r²SCAN predicts that CsZrVF7 (space group Cmcm) has a formation enthalpy of -3.58 eV per atom.

r²SCAN predicts that LaCuSi (space group P-6m2) has a net magnetization of 0.00 μ_B/atom.

r²SCAN gives KLuCr2O8 (space group I-4) a bulk modulus B_0 of 95 GPa.

r²SCAN gives K4VBr6 (space group Im-3m) a magnetization μ_0M (r2SCAN) of 0.00 T.